formula; space group; case; functional; result
Sc5PtAu4; P4/mmm; (101) surface, 13.2 Å film; SG4; work function φ 3.47 eV
NiCo3La4O10; P-1, triclinic; -; DFT-PBEsol; V/N 12.1 A^3/atom